First-principles data

[r²SCAN+rVV10] Eu2PO3N in C2/m: net magnetic moment = 2.00 μB/atom